DFT results

monoclinic Ti3In in P21/m, #11; DFT-r2SCAN; volume 18.3 Å³/atom
keatite (SiO2) in P43212; DFT-HSE06; theoretical band gap 7.57 eV; vs expt.: SiO2 (amorphous): band gap 8.9 eV (approximate)